Calculated properties

1. Pb2CdS3 (Immm), ε_biax = +1.6% in the (001) plane, all other strains zero: SevenNet-l3i5 (machine-learned potential) E_strain 5.142 meV atom⁻¹, mean in-plane normal stress in the tension-positive convention 1.992 GPa
2. HgLiKSe2 (I-4m2): r2SCAN0 calculated band gap 2.27 eV
3. InAuS2 (R-3m): mTASK calculated minimum vertical band gap 2.267 eV
4. Nb6MoW3 (Amm2): PET-MAD-S 1.6 (machine-learned potential) softest optical mode frequency at q = 0 (negative if unstable) 80.86 cm⁻¹
5. SrBaSbCl (R3m): HSE06 mean atomic volume 38.0 Å^3/atom
6. Pb2SSe (R-3m): PET-OMAD-S (machine-learned potential) C44 44.52 GPa, Voigt-Reuss-Hill Poisson ratio ν_VRH 0.292, polycrystalline longitudinal elastic wave velocity vl 3.207 km/s, polycrystalline shear wave velocity 1.738 km/s, Debye temperature ΘD from the average sound velocity 192.3 K
7. ZrNiO3 (R-3), (10-10) biaxial strain, ε = +1%: rigid-ion Morse (force field) softest optical mode frequency at q = 0 (negative if unstable) 142.3 cm⁻¹
8. Ti3MgN2 (P63/mmc): LDA density of electronic states g(E) within roughly 0.4 eV on either side of the Fermi level 0.523 states/eV per atom